Calculated properties

crystal & method & remark & rate per path of hopping along the step's foot (25 °C) [s⁻¹] & rate per path of hopping along the step's foot (100 °C) [s⁻¹] & rate per path of hopping along the step's foot (250 °C) [s⁻¹] & rate per path of hopping along the step's foot (400 °C) [s⁻¹] \\
\hline
a single Mo adatom at a B step (with a triangular microfacet) of Pt(111) & transition-state theory on PBEsol & the same calculation in r2SCAN+rVV10 missed its lab check on barriers; the adatom is metastable, as it's lower once it enters or rearranges the surface & 3.6 & 880 & 460000 & 1.5e+07 \\